Computed values

compound  symmetry  system  functional  result
orthorhombic Ca3Zn3Hg  Imm2, No. 44  -  HISS  volume 26.2 A^3/atom
TaTi2Se4Te2  P3m1  -1% biaxial strain in the (0001) plane  r2SCAN+D3(BJ)  strain along the (0001) plane normal 0.447 %